Calculated properties

Compound & Space group & Case & Method & Volume [Å³/atom] \\
\hline
Ba2CdTeS6 & I4/m & at 3 GPa & PBEsol & 24 \\